DFT results

| Compound | Space group | Method | ΔHf [eV per atom] | measured |
|---|---|---|---|---|
| In7P5Sb2 | R3m | PBEsol | -0.12 | - |
| As5P3 | P1 | rVV10 | 0.05 | - |
| Ir3Si | I4/mcm | HSE06 | -0.51 | formation enthalpy = -36.7 kcal/mol (298 K) |
| K2TeS2 | Cmc2_1 | HSE06 | -0.89 | - |